Computed values

Compound; Symmetry; System; Functional; Resistivity at 300 K [μΩ cm]
ZrTiNb2N2; Pm, no. 6; keeping the ZrTiMo2N2 lattice; DFT (r2SCAN); 31.6
Ti3C2As; P6_3/mmc, no. 194; -; DFT (r2SCAN); 50.1
MgNiIn; I4mm, no. 107; -; DFT (PBEsol); 14.3
Ta2Ti2GeSi; P4mm, no. 99; keeping the Ta2V2GeSi lattice; DFT (PBEsol); 17.1
AlSc3Ru2; P4/mmm, no. 123; -; DFT (r2SCAN); 9.9
Ni3S2; R32, no. 155; -; DFT (r2SCAN); 18.3
TiMo3B4; Pmm2, no. 25; -; DFT (r2SCAN); 18.0
Cd2PtAg; P4/mmm, no. 123; -; DFT (PBEsol); 5.2
ordered ScSb0.5P0.5; P6_3/mmc, no. 194; -; DFT (PBEsol); 38.5
W2Ru3Al3; P-6m2, no. 187; keeping the W2Ru3Ir3 lattice; DFT (PBEsol); 36.3
Nb2TaMo; Fm-3m, no. 225; -; DFT (r2SCAN); 11.3
Ti6C3N2; C2/m; -; DFT (r2SCAN); 20.1
Nb4CN3; Pm, no. 6; -; DFT (r2SCAN); 86.4
TaAu3; P4/mmm; -; DFT (r2SCAN); 12.1
Y2NiAuC; P4/mmm; -; DFT (r2SCAN); 23.3
TiNiSi2; P4/nmm; -; DFT (PBEsol); 24.6